Hf2CN (P4/mmm), +2% biaxial strain in the (100) plane
functional: WC
mean density of states in a window of roughly ±0.2 eV centred on EF: 0.235 states/eV per atom
⟨vF⟩: 8.639 10⁵ m/s

body-centered cubic Nb
functional: SCAN
mean density of states in a window of roughly ±0.2 eV centred on EF: 1.497 states/eV per atom
⟨vF⟩: 5.708 10⁵ m/s

NiSi2 (nickel silicide) (Fm-3m), +2.4% uniaxial strain parallel to [001]
functional: GGA-PBEsol
mean density of states in a window of roughly ±0.2 eV centred on EF: 0.297 states/eV per atom
⟨vF⟩: 6.643 10⁵ m/s
strain energy per atom: 1.749 meV/atom
longitudinal stress in uniaxial tension (+) or compression (−): 2.162 GPa

CuSbS2 (R3m), cell parameters taken from CuSbSe2
functional: LDA
mean density of states in a window of roughly ±0.2 eV centred on EF: 0.384 states/eV per atom
⟨vF⟩: 3.406 10⁵ m/s